First-principles data

Si_Hf–V_O pair at the 180° (010) DW in polar o-phase Hf0.5Zr0.5O2 (Pca2_1), one defect pair of net charge 0 per 53 Å² of wall, located at (0, 0, 0) and (0.25, -0.25, 0.25) of the non-polar parent cell, 3-coordinate oxygen site, cation species alternating plane by plane along c, tetragonal pattern conserved, polar layers in registry, oxygen remaining in its tetrahedral cation cage during wall motion; LDA on r²SCAN+rVV10 geometries (remark: not checked against measurements); barrier to domain-wall motion in the defect-free reference, same wall area: 0.080 eV
bare β-Si3N4(0001), Cl atom (in BCl2; bonded to B) of reacted BCl3 (split into BCl2 (on N and Si) and Cl (on Si)), coverage 0.67 per nm²; PBEsol ΔSCF on r²SCAN+rVV10 geometries (remark: not checked against measurements; the surface is metastable, as it has a lower form; other products may be lower); Cl 2p3/2 core-level shift (CLS) from the line of Cl bound to B in gas-phase BCl3: -0.61 eV